r2SCAN run on gallium mononitride (GaN), Ge-Ca pair (GeGa–CaGa), defect charge of 0 (remark: such values missed their lab check) finished: initial-state N 1s binding-energy shift from the perfect crystal (one atom 1.3 Å from the defect's centre) = -0.40 eV, initial-state N 1s binding-energy shift from the perfect crystal (one atom 2.0 Å from the defect's centre) = 0.69 eV, initial-state N 1s binding-energy shift from the perfect crystal (mean over 2 atoms 2.8 Å from the defect's centre) = -1.04 eV, initial-state N 1s binding-energy shift from the perfect crystal (mean over 2 atoms 3.1 Å from the defect's centre) = 0.58 eV, initial-state N 1s binding-energy shift from the perfect crystal (one atom 3.7 Å from the defect's centre) = -1.03 eV
r2SCAN run on aluminium nitride (AlN), H-Ca pair (H(i)–Ca(Al)), defect charge of 0 (remark: such values missed their lab check) finished: initial-state N 1s binding-energy shift from the perfect crystal (one atom 0.6 Å from the defect's centre) = 1.04 eV, initial-state N 1s binding-energy shift from the perfect crystal (one atom 3.0 Å from the defect's centre) = 0.42 eV, initial-state N 1s binding-energy shift from the perfect crystal (mean over 2 atoms 3.2 Å from the defect's centre, the 3rd highest in value of 3 sorts there) = -0.94 eV, initial-state N 1s binding-energy shift from the perfect crystal (one atom 3.2 Å from the defect's centre, the 2nd highest in value of 3 sorts there) = -0.70 eV, initial-state N 1s binding-energy shift from the perfect crystal (mean over 2 atoms 3.2 Å from the defect's centre, the highest in value of 3 sorts there) = 0.10 eV, initial-state N 1s binding-energy shift from the perfect crystal (mean over 2 atoms 3.3 Å from the defect's centre) = 0.15 eV